Simulation summary

1. C10H12ClNO (P-1): hybrid DFT (HSE06) calculated min. direct gap 4.65 eV, bandgap calculated with spin–orbit coupling (SOC) 4.41 eV
2. YMg6Al (No. 38): DFT (r2SCAN) imaginary part of the dielectric constant due to interband transitions at 0.5 eV 101, imaginary part of the dielectric constant due to interband transitions at 0.75 eV 76, imaginary part of the dielectric constant due to interband transitions at 1 eV 46, imaginary part of the dielectric constant due to interband transitions at 1.25 eV 42, imaginary part of the dielectric constant due to interband transitions at 1.5 eV 35, imaginary part of the dielectric constant due to interband transitions at 2 eV 17
3. Sc3Pt2Ga9 (No. 71): DFT (r2SCAN) real part ε_1 of the complex permittivity for 633 nm light 4.7, absorptive part ε_2 of the complex permittivity for 633 nm light 28
4. AgMg5S6 (No. 12): DFT (r2SCAN) V_zz(Ag) -5.95 ×10²¹ V/m², EFG asymmetry parameter η at the Ag site 0.09